Computed values

Formula & Symmetry & Case & Theory & Result \\
\hline
GaAlO₃ & R32 & neutral point defect V_O (site 1 of 2), 40 atoms per supercell & PBEsol & mean radial displacement of the defect's first coordination shell (positive outward) -0.097 Å; largest displacement of a host atom 0.330 Å \\
fluorite-type nickel disilicide & - & neutral point defect V_Si, 24 atoms per supercell & LDA & D(E) averaged from about 0.4 eV below to about 0.4 eV above EF 0.298 states/eV per atom \\